formula, case, functional, remark, result
amorphous InGaZnO_x (In/Ga/Zn molar ratio 1/1/4), "Zn atom (bonded to 4 O at 1.91 to 2.05 Å), no defects, quench #5", HSE06 on r²SCAN geometries, such values missed their lab check; a learned potential made the glass, ⁶⁷Zn quadrupole coupling constant (C_Q) -17.6 MHz
substitutional F on the O site in amorphous In-Ga-O (In:Ga = 2:1), site-averaged value, DD-PBE0 + transition-state theory with r²SCAN prefactors, a learned potential made the glass; not checked against measurements; a lower hop is often missed; one hop doesn't show how mobile it is, "log10 of the lowest-barrier hop rate per second, charge +1, F moving to another site, at 100 °C -5.8; log10 of the lowest-barrier hop rate per second, charge +1, F moving to another site, at 250 °C -0.3; log10 of the lowest-barrier hop rate per second, charge +1, F moving to another site, at 400 °C 2.7"